We ran r²SCAN+U shifted to the HSE06 gap on CuMnO$_{8}$Se$_{2}$ [C2/m] and found that its absorption threshold for vertical transitions at α = 1 μm⁻¹ is 3.67 eV, its calculated onset–gap separation (E$_{onset}$ − E$_{gap}$) is 0.60 eV, its absorption threshold for vertical transitions at α = 10 μm⁻¹ is 3.76 eV, its linear absorption coefficient (direct transitions, 589 nm) is 0.00 per μm and its η$_{max}$ of an ideal 0.5 μm thick solar cell (direct transitions only) is 1.0 %.
We ran r²SCAN shifted to the HSE06 gap on cesium hydrogen selenate [P2$_{1}$/c] and found that its absorption threshold for vertical transitions at α = 1 μm⁻¹ is 6.59 eV, its calculated onset–gap separation (E$_{onset}$ − E$_{gap}$) is 0.62 eV, its absorption threshold for vertical transitions at α = 10 μm⁻¹ is 7.13 eV, its linear absorption coefficient (direct transitions, 589 nm) is 0.00 per μm and its η$_{max}$ of an ideal 0.5 μm thick solar cell (direct transitions only) is 0.0 %.
When C$_{5}$H$_{7}$N$_{3}$ [P2$_{1}$2$_{1}$2$_{1}$] is calculated with r²SCAN+rVV10 shifted to the HSE06 gap, the absorption threshold for vertical transitions at α = 1 μm⁻¹ is 4.39 eV, the calculated onset–gap separation (E$_{onset}$ − E$_{gap}$) is 0.09 eV, the absorption threshold for vertical transitions at α = 10 μm⁻¹ is 4.47 eV, the linear absorption coefficient (direct transitions, 589 nm) is 0.00 per μm and the η$_{max}$ of an ideal 0.5 μm thick solar cell (direct transitions only) is 0.0 %.
We ran r²SCAN shifted to the HSE06 gap on Mg$_{2}$O$_{6}$SnZr [R3] and found that its absorption threshold for vertical transitions at α = 1 μm⁻¹ is 5.92 eV, its calculated onset–gap separation (E$_{onset}$ − E$_{gap}$) is 0.09 eV, its absorption threshold for vertical transitions at α = 10 μm⁻¹ is 6.14 eV, its linear absorption coefficient (direct transitions, 589 nm) is 0.00 per μm and its η$_{max}$ of an ideal 0.5 μm thick solar cell (direct transitions only) is 0.0 %.
When Cl$_{6}$NaRb$_{2}$Y [P2$_{1}$/c] is calculated with r²SCAN+rVV10 shifted to the HSE06 gap, the absorption threshold for vertical transitions at α = 1 μm⁻¹ is 6.84 eV, the calculated onset–gap separation (E$_{onset}$ − E$_{gap}$) is 0.10 eV, the absorption threshold for vertical transitions at α = 10 μm⁻¹ is 6.94 eV, the linear absorption coefficient (direct transitions, 589 nm) is 0.00 per μm and the η$_{max}$ of an ideal 0.5 μm thick solar cell (direct transitions only) is 0.0 %.
We ran r²SCAN+rVV10 shifted to the HSE06 gap on Ac$_{2}$PbS$_{4}$ [I$\bar{4}$2d] and found that its absorption threshold for vertical transitions at α = 1 μm⁻¹ is 3.20 eV, its calculated onset–gap separation (E$_{onset}$ − E$_{gap}$) is 0.27 eV, its absorption threshold for vertical transitions at α = 10 μm⁻¹ is 3.72 eV, its linear absorption coefficient (direct transitions, 589 nm) is 0.00 per μm and its η$_{max}$ of an ideal 0.5 μm thick solar cell (direct transitions only) is 2.4 %.
We ran r²SCAN shifted to the HSE06 gap+SOC on BaO$_{8}$P$_{2}$Te [R32] and found that its absorption threshold for vertical transitions at α = 1 μm⁻¹ is 4.18 eV, its calculated onset–gap separation (E$_{onset}$ − E$_{gap}$) is 0.12 eV, its absorption threshold for vertical transitions at α = 10 μm⁻¹ is 4.18 eV, its linear absorption coefficient (direct transitions, 589 nm) is 0.00 per μm and its η$_{max}$ of an ideal 0.5 μm thick solar cell (direct transitions only) is 0.0 %.
When Ho2CuGe4O12 [P-1] is calculated with r²SCAN shifted to the HSE06 gap (remark: 4f levels left out), the absorption threshold for vertical transitions at α = 1 μm⁻¹ is 5.33 eV, the calculated onset–gap separation (E$_{onset}$ − E$_{gap}$) is 1.04 eV, the absorption threshold for vertical transitions at α = 10 μm⁻¹ is 5.89 eV, the linear absorption coefficient (direct transitions, 589 nm) is 0.00 per μm and the η$_{max}$ of an ideal 0.5 μm thick solar cell (direct transitions only) is 0.0 %.
When tetragonal ADA (ammonium dihydrogen arsenate) is calculated with r²SCAN shifted to the HSE06 gap, the absorption threshold for vertical transitions at α = 1 μm⁻¹ is 6.73 eV, the calculated onset–gap separation (E$_{onset}$ − E$_{gap}$) is 0.40 eV, the absorption threshold for vertical transitions at α = 10 μm⁻¹ is 7.28 eV, the linear absorption coefficient (direct transitions, 589 nm) is 0.00 per μm and the η$_{max}$ of an ideal 0.5 μm thick solar cell (direct transitions only) is 0.0 %.
We ran r²SCAN shifted to the HSE06 gap on Ca5MgS6 [C2/m] and found that its absorption threshold for vertical transitions at α = 1 μm⁻¹ is 4.44 eV, its calculated onset–gap separation (E$_{onset}$ − E$_{gap}$) is 0.90 eV, its absorption threshold for vertical transitions at α = 10 μm⁻¹ is 4.56 eV, its linear absorption coefficient (direct transitions, 589 nm) is 0.00 per μm and its η$_{max}$ of an ideal 0.5 μm thick solar cell (direct transitions only) is 0.0 %.
When CuLuO$_{2}$ [R$\bar{3}$m] is calculated with r²SCAN shifted to the HSE06 gap, the absorption threshold for vertical transitions at α = 1 μm⁻¹ is 4.08 eV, the calculated onset–gap separation (E$_{onset}$ − E$_{gap}$) is 0.17 eV, the absorption threshold for vertical transitions at α = 10 μm⁻¹ is 4.15 eV, the linear absorption coefficient (direct transitions, 589 nm) is 0.00 per μm and the η$_{max}$ of an ideal 0.5 μm thick solar cell (direct transitions only) is 0.0 %.
When F$_{19}$O$_{5}$V$_{6}$ [P1] is calculated with r²SCAN+U+rVV10 shifted to the HSE06 gap, the absorption threshold for vertical transitions at α = 1 μm⁻¹ is 3.60 eV, the calculated onset–gap separation (E$_{onset}$ − E$_{gap}$) is 0.06 eV, the absorption threshold for vertical transitions at α = 10 μm⁻¹ is 5.43 eV, the linear absorption coefficient (direct transitions, 589 nm) is 0.00 per μm and the η$_{max}$ of an ideal 0.5 μm thick solar cell (direct transitions only) is 0.7 %.
We ran r²SCAN+rVV10 shifted to the HSE06 gap on C$_{10}$H$_{8}$N$_{2}$OS$_{2}$ [P$\bar{1}$] and found that its absorption threshold for vertical transitions at α = 1 μm⁻¹ is 3.39 eV, its calculated onset–gap separation (E$_{onset}$ − E$_{gap}$) is 0.02 eV, its absorption threshold for vertical transitions at α = 10 μm⁻¹ is 3.43 eV, its linear absorption coefficient (direct transitions, 589 nm) is 0.00 per μm and its η$_{max}$ of an ideal 0.5 μm thick solar cell (direct transitions only) is 1.7 %.
We ran r²SCAN+rVV10 shifted to the HSE06 gap on GeI$_{4}$Mg [C2/m] and found that its absorption threshold for vertical transitions at α = 1 μm⁻¹ is 3.05 eV, its calculated onset–gap separation (E$_{onset}$ − E$_{gap}$) is 0.10 eV, its absorption threshold for vertical transitions at α = 10 μm⁻¹ is 3.43 eV, its linear absorption coefficient (direct transitions, 589 nm) is 0.00 per μm and its η$_{max}$ of an ideal 0.5 μm thick solar cell (direct transitions only) is 4.0 %.
We ran r²SCAN shifted to the HSE06 gap on O$_{6}$TaTlW [Ima2] and found that its absorption threshold for vertical transitions at α = 1 μm⁻¹ is 4.76 eV, its calculated onset–gap separation (E$_{onset}$ − E$_{gap}$) is 0.08 eV, its absorption threshold for vertical transitions at α = 10 μm⁻¹ is 4.88 eV, its linear absorption coefficient (direct transitions, 589 nm) is 0.00 per μm and its η$_{max}$ of an ideal 0.5 μm thick solar cell (direct transitions only) is 0.0 %.
We ran r²SCAN+rVV10 shifted to the HSE06 gap on Cl$_{6}$EuFr$_{2}$Rb [R$\bar{3}$m] and found that its absorption threshold for vertical transitions at α = 1 μm⁻¹ is 2.80 eV, its calculated onset–gap separation (E$_{onset}$ − E$_{gap}$) is 0.05 eV, its absorption threshold for vertical transitions at α = 10 μm⁻¹ is 4.47 eV, its linear absorption coefficient (direct transitions, 589 nm) is 0.00 per μm and its η$_{max}$ of an ideal 0.5 μm thick solar cell (direct transitions only) is 5.0 %.